Simulation summary

orthorhombic LiGaSe₂ (space group Ibam) / SCAN / effective mass of electrons: 0.41 m_0
Sr3Ge2O7 (space group I4/mmm), -3% uniaxial strain along [110] / PBEsol / effective mass of electrons: 0.36 m_0
rhombohedral ScZn₃AlO₆ (space group R3m) / rVV10 / effective mass of electrons: 0.32 m_0
cooperite (PtS) / LDA / effective mass of electrons: 1.08 m_0
trigonal MgCdZn₄O₆ (space group P3) / r²SCAN / effective mass of electrons: 0.21 m_0
CsBrF6 (space group R-3m) / PBEsol (remark: doubtful) / effective mass of electrons: 2.00 m_0
monoclinic GaAl₂P₃ (space group Cc), -2% [100] uniaxial strain / PBEsol / effective mass of electrons: 0.33 m_0
trigonal ordered GaTe₀.₅Se₀.₅ (space group P3m1), P3m1-type order, 33% pairs of dissimilar atoms / r2SCAN+D3(BJ) / effective mass of electrons: 0.15 m_0
rhombohedral GaS (space group R3̄m), at a pressure of 1 GPa / HSE06+D3 / effective mass of electrons: 0.48 m_0
hexagonal Xe (space group P6₃/mmc), at a pressure of 1.5 GPa / LDA / effective mass of electrons: 0.30 m_0
MgPbSe2 (space group I-42d) / HSE06 / effective mass of electrons: 0.46 m_0
β-V₂O₅ (space group P2₁/m), +2% (001) biaxial strain / LDA (VWN) (remark: doubtful) / effective mass of electrons: 1.10 m_0
KLiNb2S6 (space group R3), +3% biaxial strain in the (10-10) plane / r²SCAN / effective mass of electrons: 1.23 m_0
rhombohedral PbHg₂ZnTe₄ (space group R3m) / PBEsol (remark: doubtful: the gap is so narrow that the bands may be inverted) / effective mass of electrons: 0.07 m_0
rhombohedral Al4C3 (space group R-3m), +2.25% shear strain between [0001] and [11-20] / r2SCAN+rVV10 (remark: doubtful) / effective mass of electrons: 0.36 m_0
LiHg2InSe2S2 (space group P-4), +2% biaxial strain in the (001) plane, other dimensions held / r²SCAN / effective mass of electrons: 0.13 m_0